Calculated properties

| Formula | Symmetry | System | Functional | Remark | Result |
|---|---|---|---|---|---|
| Ga8Al3 | No. 12 | (1 0 0)-oriented surface, 4.3 Å slab | PBEsol+SOC | doubtful | work function 4.5 eV |
| ordered Mg0.5Cd0.5Te | No. 12 | (0 1 0)-oriented surface, 8.4 Å slab | r2SCAN+D4+SOC | - | ionisation energy 5.0 eV |
| In5AlP4Sb2 | No. 1 | - | DFT (r2SCAN) | - | lattice constant a 4.281 Å; lattice constant b 7.406 Å; lattice parameter c 11.33 Å |
| WMo2S3Se3 | No. 156 | neutral missing selenium atom (v_{Se}) (site 2 of 3), relative to the pure elements, supercell of 36 atoms | r2SCAN+D3(BJ)-ATM | - | defect formation energy 2.9 eV |
| ordered Hf0.5Ti0.5SiO4 | No. 71 | neutral silicon antisite on the titanium site (Si_{Ti}), 48-atom host supercell | hybrid DFT (HSE06) | - | calculated maximum gap around the Fermi energy 3.119 eV; calculated energy of the lowest unoccupied state relative to the highest occupied state 3.119 eV |
| AuHf | No. 129 | (0 0 1)-oriented surface, 18.8 Å slab | DFT (PBEsol) | - | electronic DOS in a window of about ±0.2 eV centered on the Fermi energy 0.588 states/eV per atom |
| TiNiAl5 | P4/mmm | - | hybrid DFT (HSE06) | - | volume 15 Å3/atom |
| ScInSe2 | No. 166 | (11-20)-oriented surface, 7.7 Å slab | hybrid DFT (HSE06) | - | ⟨dNN⟩ 2.722 Å; slab thickness between the outermost nuclei 6.143 Å; shortest interatomic distance 2.557 Å |
| Ba2Cu2O3 | No. 12 | (1 0 0)-oriented surface, 6.5 Å slab | hybrid DFT (HSE06) | - | calculated direct band gap 3.250 eV |
| Y3AuZn2 | No. 164 | (11-20)-oriented surface, 5.0 Å slab | PET-OMat-S (machine-learned potential) | - | surface energy 0.9 J m⁻² |
| Nb5Co | No. 65 | (1 0 0)-oriented surface, 9.1 Å slab | DFT (r2SCAN) | - | electronic DOS in a window of about ±0.2 eV centered on the Fermi energy 1.139 states/eV per atom |
| MgMnAu2 | - | film with its surfaces parallel to the (110) planes, t ≈ 9 Å, outermost Mg atoms replaced with Al | DFT (PBEsol) | - | electronic DOS in a window of about ±0.2 eV centered on the Fermi energy 0.468 states/eV per atom; spin polarisation near the Fermi level -29.70 %; largest single-site spin moment (m_max) 4.223 μ_B |
| Sr3Rh2Zn | R-3c | La substituting for Sr, 1 in 12 | DFT (PBEsol) | - | electronic DOS in a window of about ±0.4 eV centered on the Fermi energy 0.461 states/eV per atom |
| Ni6In2SnSb | No. 187 | nickel-site cobalt (Co_{Ni}) (next to 2 In, 6 Ni and 3 Sb), substitution level 1/24 | DFT (PBEsol) | - | substitutional energy 0.3 eV |
| rocksalt SnTe | No. 225 | - | DFT (r2SCAN) | - | calculated energy of the lowest unoccupied state relative to the highest occupied state 0.133 eV |
| K2Cu3Se4O12 | No. 2 | oxygen-site fluorine (F_{O}) (site 5 of 6), substitution level 1/24 | HISS | - | calculated energy of the lowest unoccupied state relative to the highest occupied state 1.278 eV; total spin moment per cell 5 μ_B; largest single-site spin moment (m_max) 0.816 μ_B |
| ordered Ga0.75Al0.25Te0.25Se0.75 | No. 156 | neutral missing aluminum atom (v_{Al}) (next to 1 Ga and 3 Te), 64-atom host supercell | r2SCAN+D3(BJ) | - | mean outward relaxation of the nearest neighbours around the defect 0.034 Å; greatest distance moved by any host atom 0.786 Å |
| ordered Cd0.5Zn0.5S | No. 25 | neutral missing cadmium atom (v_{Cd}) (site 1 of 2), 24-atom host supercell | rMS-RPBEl | doubtful: the moment doesn't fit the electron count, so bands are partly filled on this k-mesh | calculated maximum gap around the Fermi energy 1.669 eV; calculated energy of the lowest unoccupied state relative to the highest occupied state 0.000 eV |
| MgTl2MnF6 | No. 225 | fluorine-site chlorine (Cl_{F}), substitution level 1/18 | vdW-DF2 | doubtful: it includes the strain energy of another functional's geometry | substitutional energy 2.7 eV |
| beta-TeI | - | two-dimensional crystal, 1-layer | revTPSS | - | ionisation energy 5.9 eV |
| LaPt2Ge | No. 63 | (1 0 0)-oriented surface, 10.2 Å slab | hybrid DFT (HSE06) | - | work function 3.7 eV |
| Y5CuGa4 | No. 123 | (1 0 1)-oriented surface, 10.2 Å slab | PET-MAD-S 1.6 (machine-learned potential) | - | surface energy 1.3 J m⁻² |
| KTlS | P21/m | (100) surface, 11.1 Å film | DFT (LDA) | doubtful: it includes the strain energy of another functional's geometry | surface energy 0.3 J m⁻² |
| SrMg6Zn4 | No. 187 | neutral missing zinc atom (v_{Zn}) (8-fold site), relative to the pure elements, supercell of 33 atoms | hybrid DFT (HSE06) | doubtful: it includes the strain energy of another functional's geometry | defect formation energy 1.0 eV |